Calculated properties

ordered Hf3Te1.5Se0.5 (#38) was studied in HSE06+D3(BJ), where its calculated Eg equals 0.00 eV. H2AlCl5 (P1) was studied in HSE06+D3(BJ), where its E_form equals -1.14 eV/atom.